Computed values

[hybrid DFT (HSE06)] Cs₂FeSnBr₆ [Immm]: calculated bandgap = 2.63 eV
[hybrid DFT (HSE06)] MoP2O7 [C2/c]: calculated bandgap = 1.78 eV